OFR2 run on Pt2CoNiCu2Al4 (Cm) finished: near-Fermi-level density of states (DOS, window half-width ≈ 0.4 eV) = 0.568 states/eV per atom
BEEF-vdW run on Mo2Ru2CoIrSi6 (Fmm2), +2.4% shear strain between [010] and [001] finished: near-Fermi-level density of states (DOS, window half-width ≈ 0.4 eV) = 0.457 states/eV per atom, E_strained − E_unstrained = 0.601 meV per atom, shear stress component = 0.593 GPa
r2SCAN+D3(BJ) run on Ta2HfSi3C6 (P3m1) finished: near-Fermi-level density of states (DOS, window half-width ≈ 0.4 eV) = 0.288 states/eV per atom
DFT-LDA run on NbN (P-62m) finished: near-Fermi-level density of states (DOS, window half-width ≈ 0.4 eV) = 0.173 states/eV per atom
DFT (PBEsol) run on Pd9AlIn2 (Immm), +2.4% biaxial strain in the (001) plane, other dimensions held finished: near-Fermi-level density of states (DOS, window half-width ≈ 0.4 eV) = 0.604 states/eV per atom, E_strained − E_unstrained = 19.41 meV per atom, direction-averaged in-plane stress σ_ip (positive for tension) = 7.915 GPa
rVV10 run on Hf2ZrS2Te4 (C2/m) finished: near-Fermi-level density of states (DOS, window half-width ≈ 0.4 eV) = 0.244 states/eV per atom
revTPSS run on B2 VRu (Pm-3m) finished: near-Fermi-level density of states (DOS, window half-width ≈ 0.4 eV) = 1.628 states/eV per atom
r2SCAN+rVV10 run on NbW3Se7Te (P3m1) finished: near-Fermi-level density of states (DOS, window half-width ≈ 0.4 eV) = 0.252 states/eV per atom